Pd15VSe32 (P-1), compare: elements
functional: DFT (PBEsol)
volume in PBEsol: 19.25 Å³ per atom
formation energy in PBEsol: -0.344 eV per atom
largest moment on an atom in PBEsol: 1.33 μB

ScIn2 (Cmmm)
functional: r2SCAN+rVV10
volume: 22.2 Å³ per atom

La2Mg5Zn12 (R-3m)
functional: r2SCAN+rVV10
shear modulus: 47 GPa
Young's modulus: 115 GPa

Rb2CrO4 (Pnma)
functional: hybrid DFT (HSE06)
calculated least direct gap: 4.60 eV

Mg3Rh2Cu (P-3m1)
functional: r2SCAN+rVV10
volume: 14.6 Å³ per atom

Ruddlesden–Popper LiLaTiO4
functional: hybrid DFT (HSE06)
calculated least direct gap: 4.16 eV
calculated band gap with spin-orbit coupling: 4.05 eV
density: 5.01 g/cm³
energy above competing phases: 25 meV/atom

GdCd2Sn (P4/mmm), (001) facet
functional: RPBE
adsorption energy of H by RPBE: 0.11 eV
adsorption energy of Cl by RPBE: -1.92 eV
adsorption energy of H less that of Cl by RPBE: 2.03 eV

CuIn3P2S2 (P-4m2)
functional: DFT (r2SCAN)
net moment: 0.00 μB per atom

Sr2CuAl7 (P-4m2), interstitial B
functional: DFT (r2SCAN)
volume that one added B atom takes up: 9.3 Å³
change of the cell's net moment with one B atom added: 0.00 μB

ZrNb3C4 (R-3m)
functional: r2SCAN+rVV10
volume: 11.6 Å³ per atom

Fe3Co4Ge2 (P-3m1)
functional: DFT (r2SCAN)
volume: 11.6 Å³ per atom

CuBi2As (P4/mmm), (101) surface
functional: the study of adsorption in HSE06 (starting from r2SCAN's structures)
remark: on one of two sides that nearly tie
adsorption energy of H by HSE06: 0.29 eV

Ba16Zr7MoO32 (P4/mmm)
functional: r2SCAN0
volume: 16.6 Å³ per atom

La2Rh2In (P4/mbm), neutral v_La, La-rich
functional: DFT (r2SCAN)
defect formation energy: 3.10 eV

Na2TiGeO5 (P4/nmm)
functional: DFT (r2SCAN)
net moment: 0.00 μB per atom

Lu2IrIn (P4/mmm), (103) facet
functional: DFT (r2SCAN)
work function: 3.60 eV

Hf2Ti2N3 (R-3m)
functional: DFT (r2SCAN)
shear modulus: 133 GPa
Young's modulus: 335 GPa

zinc-blende AlAs (F-43m)
functional: r2SCAN+D4
net moment: 0.00 μB per atom

zircon-type ScPO4 (I41/amd)
functional: derived from the study of a defect (r2SCAN, against HSE06's band edges), and from the study of self-trapping (r2SCAN, with the carrier's self-interaction removed)
cost of replacing a hole by a proton: -1.31 eV

ScHf4N5 (R-3m)
functional: DFT (r2SCAN)
net moment: 0.00 μB per atom

BaIn2P2 (P63/mmc)
functional: the study of doping limits (r2SCAN+rVV10, against HSE06's band edges)
p-type doping limit above the valence-band top: -1.05 eV
n-type doping limit below the conduction-band bottom: 0.02 eV

MnP-type MoAs
functional: DFT (r2SCAN)
energy of formation: -0.27 eV per atom

LaAgSi2 (Cmcm)
functional: DFT (PBEsol)
shear modulus: 61 GPa
Young's modulus: 151 GPa

Na5Hf2F13 (C2/m)
functional: DD-RSH-CAM with spin-orbit coupling
calculated excess of the least direct gap over the band gap by DD-RSH-CAM: 0.02 eV

Rb2TiO3 (Cmcm), (111) facet
functional: r2SCAN+rVV10
surface energy: 0.60 J/m²

Zr6O11 (Pmm2), H_i
functional: r2SCAN, against HSE06's band edges
formation energy of interstitial H⁺ at the valence-band top: -0.95 eV

Ti2Be3Zn (P63/mmc), (20-23) surface
functional: DFT (r2SCAN)
surface energy: 2.39 J/m²

Ag2ZnSiSe4 (I-4)
functional: r2SCAN+rVV10
volume: 23.7 Å³ per atom

PtC2O4N3H8Cl2 (P-1)
functional: r2SCAN+rVV10
density: 3.01 g/cm³
energy above competing phases: 269 meV/atom
cohesive energy: 4.00 eV/atom

TaFe3Ni12 (P4/mmm)
functional: DFT (r2SCAN)
energy of formation: -0.16 eV per atom

SrGa2Te2Se2 (Cccm)
functional: r2SCAN+rVV10
bulk modulus: 30 GPa

Au2CdIn2 (P63/mmc)
functional: DFT (r2SCAN)
bulk modulus: 76 GPa